Computed values

- a single F adatom on Mo(211): RPBE (remark: not checked against measurements) adsorption energy from the free atom (negative if bound) -5.358 eV
- Mg substituting for Si at the (211) twin boundary in C11b WSi2, one solute atom per 0.85 nm²: PBEsol (remark: not checked against measurements) Rice-Wang change in the work of separation per solute atom (negative if embrittling) (solute left where the cleavage finds it) 0.62 eV
- wurtzite GaN (P6_3mc, No. 186), Sc–vacancy defect pair (Sc_Ga–V_Ga), charge -1, spin 1, about Cs symmetry, nucleus: Ga with 4 N at 1.92 to 1.96 Å, 1.92 Å from the atom with the most spin, mean of 2 alike: DD-PBE0 on HSE06 geometries (remark: the isotropic part lacks core polarization) isotropic ⁶⁹Ga hyperfine coupling a -48.8 MHz, axial ⁶⁹Ga hyperfine coupling b (A∥ = a + 2b) 0.38 MHz
- an O vacancy in amorphous In-Ga-Zn oxide (In:Ga:Zn = 3:2:1), 174-atom sample no. 5: HSE06 (relaxed in HSE06) + transition-state theory with r²SCAN prefactors (remark: a learned potential made the glass; not checked against measurements) log10 of the diffusivity's Arrhenius prefactor in cm²/s (charge +2, 100 to 400 °C) -0.9
- HfO2 (Pca2_1, No. 29), C–C defect pair (C_O–C_O), charge -1, spin 1/2, on the O site with 4 Hf at a mean 2.18 Å and the O site with 4 Hf at a mean 2.18 Å, about C1 symmetry, nucleus: C with 1 C at 1.48 Å and 4 Hf at 2.14 to 2.45 Å, part of the defect, 1.48 Å from the atom with the most spin: PBEsol on HSE06 geometries (remark: the electron may be partly the host's own) isotropic ¹³C hyperfine coupling a 0.13 MHz, axial ¹³C hyperfine coupling b (A∥ = a + 2b) 16.6 MHz, net spin on the atom (in its Voronoi cell) 0.204 electrons
- substitutional magnesium at the Hf site in the 180° polarization domain wall lying on (100) in Pca2_1 HfO2, tetragonal mode flipped across the wall, polar layers aligned, charge state -2, fractional position (0, 0, 0) in the non-polar parent cell, 1 defect per 51 Å² of wall: r²SCAN+rVV10 shortest bond of Mg (at its best place at the wall) 2.03 Å, Bader charge of Mg (at its best place at the wall) 1.77 e, shortest bond of Mg (in its preferred domain) 2.05 Å, Bader charge of Mg (in its preferred domain) 1.78 e
- amorphous In-Ga-Zn-O (In:Ga:Zn = 2:1:3), Zn atom (bonded to 4 O at 1.97 to 2.02 Å), pristine structure from quench run 5: r²SCAN with semicore states (remark: such values missed their lab check; a learned potential made the glass; the sign means little, as η is near 1) quadrupole coupling C_Q of ⁶⁷Zn -13.1 MHz
- rearranged form of amorphous Al2O3 with F, one impact of a neutral 5 eV H atom, incident along the normal, aimed at a point 0.1 Å from the highest Al atom, on a line that passes 0.84 Å from F 1.3 Å above the top and 0.10 Å from Al at the top, slab at 0 K, depths below the host's highest atom, negative above it: r²SCAN molecular dynamics (remark: one trajectory, not a mean; a learned potential made the glass) kinetic energy of the slab (at 72.8 fs) 0.33 eV